{"formula": "AlScIn₂N₄", "sg": "C2/m", "xc": "r2SCAN meta-GGA", "electron effective mass [m_e]": 0.21}
{"formula": "Ag₂CdGeS₂Se₂", "sg": "Fmm2", "xc": "HSE06 hybrid DFT", "electron effective mass [m_e]": 0.14}
{"formula": "Ti₆ZnSi", "sg": "Pm3̄", "xc": "HSE06 hybrid DFT", "volume [Å³/atom]": 15.8}
{"formula": "Au₂SnGeBr₆", "sg": "R3̄", "xc": "HSE06 hybrid DFT", "theoretical smallest direct gap [eV]": 1.869}